Pd2Ge (space group P4/nmm); r²SCAN; mean atoms-in-molecules (AIM) charge on Pd -0.22 e; mean atoms-in-molecules (AIM) charge on Ge 0.44 e
AuY4S3 (space group Cmmm); r²SCAN; L* 72; CIELAB a* 1; CIELAB b* 8; C*ab 8
Co5Pd (space group C2/m); r²SCAN; calculated bandgap 0.0 eV
Zn3Cu12Si (space group P4/mmm); r²SCAN; R at λ = 450 nm 52 %; R at λ = 550 nm 69 %; R at λ = 633 nm 82 %; R at λ = 650 nm 84 %
CoSrTeO5 (space group C2/c); r²SCAN+U; zz component of the Sr electric-field-gradient tensor in its principal axis system 12.5 ×10²¹ V/m²; strontium electric field gradient (EFG) asymmetry parameter 0.20; modulus of the strontium nuclear quadrupole coupling e²Qq/h 92.0 MHz; highest pure quadrupole resonance frequency of strontium 15.3 MHz; zz component of the Co electric-field-gradient tensor in its principal axis system 4.34 ×10²¹ V/m²; cobalt electric field gradient (EFG) asymmetry parameter 0.24
In2Mo2O7(SeO3)2·H2O (space group C2/c); r²SCAN + spin-orbit coupling; spin splitting of the valence band 0.00 meV; coefficient α of the SOC-induced valence-band spin splitting 0.00 eV Å; spin splitting of the conduction band 0.00 meV; spin-splitting strength α in the conduction band 0.00 eV Å
Hf2BSb (space group P63/mmc); r²SCAN (remark: metallic, and in good metals electrons carry most of the heat); bulk modulus divided by modulus of rigidity 1.87; vl 4.52 km/s; transverse sound velocity 2.53 km/s; average sound velocity 2.82 km/s; θ_Debye 317 K; glass limit of κ_lat 0.76 W m-1 K-1
ZrZnTe2 (space group Amm2); r²SCAN; absorption cross section per unit volume of a small sphere in water from 400 to 700 nm 11 μm²/μm³; absorption cross section per unit volume of a small sphere in water from 700 to 1350 nm 4.6 μm²/μm³
CsTiBr4 (space group C2/c); r²SCAN+U+rVV10; zz component of the Cs electric-field-gradient tensor in its principal axis system -4.20 ×10²¹ V/m²; cesium electric field gradient (EFG) asymmetry parameter 0.97; modulus of the cesium nuclear quadrupole coupling e²Qq/h 0.348 MHz; highest pure quadrupole resonance frequency of cesium 0.067 MHz; zz component of the Ti electric-field-gradient tensor in its principal axis system 3.15 ×10²¹ V/m²; titanium electric field gradient (EFG) asymmetry parameter 0.24
Ba3GdB3O9 (space group R-3); r²SCAN; formation energy from the elements -3.1 eV/atom
NaAg2GeF8 (space group P2/m); r²SCAN+rVV10; m*_DOS (electrons) 25 m_e; effective density of states in the conduction band at 300 K 3.2e+21 cm^-3; energy distance to the next-lowest conduction band with the same spin orientation 2.29 eV; m*_DOS,h 26 m_e; valence-band effective DOS at 300 K 3.4e+21 cm^-3; splitting between the top valence band and the next same-spin band 0.25 eV
Ga4AuCu3Y2 (space group P-4m2); r²SCAN; second-order elastic constant C11 156 GPa; second-order elastic constant C12 55.9 GPa; second-order elastic constant C13 97.6 GPa; second-order elastic constant C33 143 GPa; second-order elastic constant C44 50.1 GPa; second-order elastic constant C66 37.7 GPa
Cd2PO4F (space group C2/c); r²SCAN; electron effective mass 0.42 m_e
Sc3Y2S4 (space group P-3m1); r²SCAN; absorption cross section per unit volume of a small sphere in water from 400 to 700 nm 42 μm²/μm³; absorption cross section per unit volume of a small sphere in water from 700 to 1350 nm 8.0 μm²/μm³
BeEuSm2O5 (space group P21/c); r²SCAN; m*_DOS (electrons) 0.55 m_e; effective density of states in the conduction band at 300 K 1e+19 cm^-3; energy distance to the next-lowest conduction band with the same spin orientation 0.43 eV; energy separation to the opposite-spin conduction band minimum 0.26 eV; m*_DOS,h 23 m_e; valence-band effective DOS at 300 K 2.8e+21 cm^-3
Sn2P3O10 (space group P21/m), 119Sn Mössbauer spectrum; r²SCAN; Sn IS vs. CaSnO3 or SnO2 2.49 mm/s; QS(Sn) 1.34 mm/s; zz component of the Sn electric-field-gradient tensor in its principal axis system -15.7 ×10²¹ V/m²; tin electric field gradient (EFG) asymmetry parameter 0.43